DFT results

DD-r2SCAN + one-dimensional multiphonon theory with HSE06 coupling run on 2H-aluminum nitride, C(i) center, net spin 1 μB at charge -1 and 0 μB at charge -2, in a metastable form at charge -1 (remark: such values missed their lab check badly, and real capture can be far faster) finished: direct multiphonon capture cross-section at 300 K (electron capture at charge -1) = 1.2e-22 cm²
ωB97X-D3(BJ) run on gaseous AlCl2(SH)⁻, doublet, anion of: dichloro(sulfanyl)aluminium finished: zero-point energy = 0.324 eV, lowest harmonic wavenumber = 92 cm-1, highest harmonic wavenumber = 2748 cm-1
ωB97X-D3(BJ) run on gaseous HNO3⁻, doublet, much stretched, anion of: nitric acid finished: Hirshfeld charge on the N atom = 0.05 e, Hirshfeld spin population on the N atom = 0.29
harmonic transition-state theory on rev-vdW-DF2 run on IrCl dissociation step (IrCl(a) → Ir(a) + Cl(a)) on Ir(111) with an existing silicon adlayer of 16.5 atoms/nm², 1.03 nm² cell (remark: this method missed its lab check on clean surfaces' barriers; the surface itself rearranges; the layer rearranges into a lower form than its reference; an adsorbed state may be short-lived; the layer has a lower arrangement that the search missed; the saddle has no imaginary mode on a rigid slab; counts from the reactant's rearranged layer; the top may be too high, as its layer is in a higher form than the reactant's; the layer is metastable) finished: log10 of the forward rate constant in s⁻¹ (200 °C) = 7.8, log10 of the forward rate constant in s⁻¹ (300 °C) = 8.6, log10 of the forward rate constant in s⁻¹ (400 °C) = 9.2
HISS + transition-state theory with a kT/h prefactor run on host O atom near the interface of a-HfO2 on a-InGa3Zn2O8, 4.1 Å into the amorphous InGa3Zn2O8 from interface 1, total charge +1, reaction: O-H → H on another O, sought towards the channel's middle (remark: one path at one site in one model; not checked against measurements) finished: log10 of the zero-point-corrected forward rate per second (at 125 °C) = 10.4, log10 of the zero-point-corrected forward rate per second (at 400 °C) = 11.6
DFT-r2SCAN run on amorphous InGaZnO_x (In/Ga/Zn molar ratio 2/1/1), Zn atom (neighbours O at 1.97, 2.01, 2.03 and 2.49 Å; H at 1.66 Å; nearest metal Zn at 3.04 Å; 1.66 Å from the defect) at an O vacancy holding two H (charge 0; as two H on metals; the missing O was bonded to 1 In, 1 Ga and 2 Zn; nearest metals In at 1.9 Å, Ga at 2.0 Å, Zn at 2.1 Å, Zn at 2.2 Å and Zn at 3.6 Å) (remark: such values missed their lab check; a learned potential made the glass; the sign means little, as η is near 1) finished: quadrupole coupling C_Q of ⁶⁷Zn = -18.1 MHz, field-gradient asymmetry η = 0.92
DFT-r2SCAN run on IGZO (InGaZnO4) (space group P2/m), Rh(Ga) center, with its cations ordered, in its lowest form at each charge (remark: the supercell may bias an open shell's anisotropy; not checked against measurements) finished: slope of the formation energy with tensile biaxial strain in the (001) plane (charge +1, Fermi level at the valence band top) = -7 meV/%, slope of the formation energy with tensile strain under uniaxial stress along [100] (charge +1, Fermi level at the valence band top) = 24 meV/%
r2SCAN-D4//ωB97X-D3(BJ) run on the gas-phase oxidative addition Rh(acac) + N2H4 → Rh(acac)(NH2)2, acac: acetylacetonate (remark: the same calculation in ωB97M-V missed its lab check on transition metals' reaction enthalpies; a ground state's spin is unsure) finished: reaction enthalpy at 298 K = -326.6 kJ/mol
ωB97M-V//ωB97X-D3(BJ) run on SiH3⁺ + SiH3O + 2e⁻ channel in electron ionization of gas-phase (SiH3)2O (remark: not checked against measurements) finished: thermochemical threshold energy at 0 K = 13.45 eV
RPBE//rev-vdW-DF2 run on CH3NC(CH3)NCH2 on Co/Si-terminated CoSi(100) (remark: the same calculation in rev-vdW-DF2 missed its lab check on binding energies) finished: harmonic free energy of adsorption at 10 Pa (200 °C) = -0.29 eV, harmonic free energy of adsorption at 10 Pa (300 °C) = 0.02 eV, harmonic free energy of adsorption at 10 Pa (400 °C) = 0.33 eV
B2GP-PLYP-D3(BJ)//ωB97X-D3(BJ) run on gas-phase dissociative electron attachment e⁻ + InMe(Me-amd) → In(Me-amd) + CH3⁻, Me-amd: N,N'-dimethylacetamidinato (remark: not checked against measurements) finished: thermochemical threshold energy at 0 K = 0.85 eV
DFT-HSE06 run on O vacancy close to the Si(001)/SiO2 interface, 3.1 Å into the amorphous SiO2 from interface 2, at a site bonded to 2 Si, Fermi level at the VBM of Si, against O2 molecules (remark: one site in one model; the defect moves or rebonds away from this site; not checked against measurements) finished: formation energy (charge -1) = 8.33 eV, formation energy (charge -2) = 10.63 eV